Task: estimate the DFT (r2SCAN) result for the (311) surface of CaCl2 in Fm-3m (10.0 Å film).
Answer: ionization potential 8.34 eV

Task: estimate the DFT (PBEsol) result for As at the Ge position in ordered Sn$_{0.5}$Ge$_{0.5}$ in I-4m2, no. 119 (6.25% As doping, +1.5% biaxial strain in the (001) plane).
Answer: a-axis lattice constant 4.385 Å, unit-cell edge length c 6.060 Å, mean dopant-site bond length (CN = 4) 2.715 Å and change in cell volume per atom 0.484 %

Task: estimate the SCAN result for Bi at the Si position (site 2 of 2) in α-silicon nitride (substitution level 1/12) (remark: doubtful).
Answer: M$_{tot}$ per cell 0.996 μB

Task: estimate the GFN1-xTB (tight binding) result for ordered Al$_{0.5}$Ga$_{0.5}$P in P-4m2, no. 115.
Answer: Γ-point frequency of the computational cell's topmost phonon branch 368.6 cm⁻¹ and AlP–GaP mixing energy (F-43m endmembers as reference) -46.38 meV/atom